DFT results

compound	space group	functional	volume [A^3/atom]
Heusler TaRu2Al	Fm-3m	PBEsol	14.3
Mg6SeS2Te3	P31m	PET-MAD-S 1.6 (machine-learned potential)	28.4